Calculated properties

SnMn2MgO6 in R3, rhombohedral, transition: Curie by r2SCAN+U fit to orders, Monte Carlo => Curie point from a fit to magnetic orderings 175 K